Si–N scission by H3PO4(aq) at Si(NH2)2-NH in cyclo-Si(NH2)2NH(SiH2NH) (Si3N4 cluster model), associative pathway, 3 additional explicit waters, etchant concentration 1 mol/L | B3LYP-D4/C-PCM (remark: this method missed its lab check; ωB97M-V's Si-N barriers are far below those from measured etch rates) | Gibbs energy rise at 25 °C (between the two points that set ωB97M-V's barrier): 20.9 kJ/mol